## Au2CrF6 in P42/mnm
PBE+U results
ΔH_f: -1.76 eV atom⁻¹

## LuTaO4 in Pc
MACE-MPA-0 (machine-learned potential) results
ΔH_f: -3.45 eV atom⁻¹

## tetragonal BaSrRuTiO6 in P4_2/mmc
r2SCAN results
remark: doubtful: it includes the strain energy of another functional's geometry
ΔH_f: -2.73 eV atom⁻¹

## trigonal Zr3W3Al2C4 in P-3m1
PET-OMat-S (machine-learned potential) results
ΔH_f: -0.43 eV atom⁻¹

## Zr3TiO8 in I-42m
PBE results
ΔH_f: -3.33 eV atom⁻¹

## monoclinic InAl2AsSb2 in Cm
LDA results
ΔH_f: -0.20 eV atom⁻¹

## rhombohedral Co3IrSi4 in R3
PBE results
ΔH_f: -0.59 eV atom⁻¹

## tetragonal SrNi2As2 in P4/nmm
PET-OMat-S (machine-learned potential) results
ΔH_f: -0.65 eV atom⁻¹